Computed values

With r²SCAN + spin-orbit coupling, we obtain for OsCl₂F₂ (Cmmm) a magnetic anisotropy constant of 4.37 MJ/m³ and a magnetic anisotropy energy of 2.4 meV per magnetic atom.
Calculations on CoRh₆Pd (C2/m) with r²SCAN + spin-orbit coupling yield a magnetic anisotropy constant of 0.33 MJ/m³.
Calculations on ZrCo₂Ga₅ (I4/mmm) with r²SCAN + spin-orbit coupling yield a magnetic anisotropy constant of -0.19 MJ/m³.
With r²SCAN + spin-orbit coupling, we obtain for Mn₃Pt₄Cu (Pmmm) a magnetic anisotropy constant of 0.49 MJ/m³, a magnetic anisotropy energy of 0.12 meV per magnetic atom, a magnetic anisotropy field of 2.7 T, a magnetic hardness parameter of 1.70 and a bound on the energy product of 42 kJ/m³.
With r²SCAN + spin-orbit coupling, we obtain for VPd4Ag (Pmmm) a magnetic anisotropy constant of 0.024 MJ/m³ and a magnetic anisotropy energy of 0.014 meV per magnetic atom.
With r²SCAN + spin-orbit coupling, we obtain for Ni9InAl2 (P4/mmm) a magnetic anisotropy constant of 0.030 MJ/m³ and a magnetic anisotropy energy of 0.0029 meV per magnetic atom.
Calculations on Mn₂Si (Immm) with r²SCAN + spin-orbit coupling yield a magnetic anisotropy constant of 0.12 MJ/m³ and a magnetic anisotropy energy of 0.014 meV per magnetic atom.
Calculations on FeNiRhIr (Pmm2) with r²SCAN + spin-orbit coupling yield a magnetic anisotropy constant of 1.02 MJ/m³ and a magnetic anisotropy energy of 0.16 meV per magnetic atom.
With r²SCAN + spin-orbit coupling, we obtain for NaCoF₆ (R-3m) a magnetic anisotropy constant of -2.10 MJ/m³ and a magnetic anisotropy energy of -1.3 meV per magnetic atom.
With r²SCAN + spin-orbit coupling, we obtain for VPt₉Al₂ (P4/mmm) a magnetic anisotropy constant of 1.06 MJ/m³ and a magnetic anisotropy energy of 1.2 meV per magnetic atom.
Calculations on NiGaS₂ (P-4m2) with r²SCAN + spin-orbit coupling yield a magnetic anisotropy constant of 0.55 MJ/m³ and a magnetic anisotropy energy of 0.25 meV per magnetic atom.
Calculations on V₂FeCoIr₂Al₂ (P-4m2) with r²SCAN + spin-orbit coupling yield a magnetic anisotropy constant of -0.73 MJ/m³ and a magnetic anisotropy energy of -0.12 meV per magnetic atom.
Calculations on Tl₂MgMnO₆ (R3) with r²SCAN + spin-orbit coupling yield a magnetic anisotropy constant of 0.050 MJ/m³ and a magnetic anisotropy energy of 0.035 meV per magnetic atom.
Calculations on Ti2CrRh5 (Pbam) with r²SCAN + spin-orbit coupling yield a magnetic anisotropy constant of 0.098 MJ/m³, a magnetic anisotropy energy of 0.069 meV per magnetic atom and a magnetic anisotropy field of 0.86 T.
Calculations on YW₂Fe₁₀ (Immm) with r²SCAN + spin-orbit coupling yield a magnetic anisotropy constant of 0.65 MJ/m³, a magnetic anisotropy energy of 0.072 meV per magnetic atom, a magnetic anisotropy field of 1.1 T, a magnetic hardness parameter of 0.59 and a bound on the energy product of 462 kJ/m³.
Calculations on MnO(SO₄) (C2/c) with r²SCAN + spin-orbit coupling yield a magnetic anisotropy constant of 0.059 MJ/m³ and a magnetic anisotropy energy of 0.028 meV per magnetic atom.
Calculations on Ba₂NiCoN₂ (Pmmm) with r²SCAN + spin-orbit coupling yield a magnetic anisotropy constant of 0.23 MJ/m³ and a magnetic anisotropy energy of 0.16 meV per magnetic atom.
Calculations on Sc₄CoNi₂Zn (R-3m) with r²SCAN + spin-orbit coupling yield a magnetic anisotropy constant of 0.027 MJ/m³ and a magnetic anisotropy energy of 0.022 meV per magnetic atom.
With r²SCAN + spin-orbit coupling, we obtain for NbVNi₁₄ (P4/mmm) a magnetic anisotropy constant of 0.15 MJ/m³, a magnetic anisotropy energy of 0.033 meV per magnetic atom, a magnetic anisotropy field of 1.2 T, a magnetic hardness parameter of 1.37 and a bound on the energy product of 20 kJ/m³.
With r²SCAN + spin-orbit coupling, we obtain for NiPt5 (P-62m) a magnetic anisotropy constant of -6.95 MJ/m³ and a magnetic anisotropy energy of -3.9 meV per magnetic atom.
Calculations on CuCrZrS₄ (P2/m) with r²SCAN + spin-orbit coupling yield a magnetic anisotropy constant of 0.035 MJ/m³ and a magnetic anisotropy energy of 0.028 meV per magnetic atom.
With r²SCAN + spin-orbit coupling, we obtain for NaGeVSe3 (P21/m) a magnetic anisotropy constant of 0.091 MJ/m³ and a magnetic anisotropy energy of 0.077 meV per magnetic atom.
Calculations on VWPt₄ (P4/mmm) with r²SCAN + spin-orbit coupling yield a magnetic anisotropy constant of -1.22 MJ/m³ and a magnetic anisotropy energy of -0.68 meV per magnetic atom.
Calculations on Mn3Al9Si (P63/mmc) with r²SCAN + spin-orbit coupling yield a magnetic anisotropy constant of -0.22 MJ/m³ and a magnetic anisotropy energy of -0.084 meV per magnetic atom.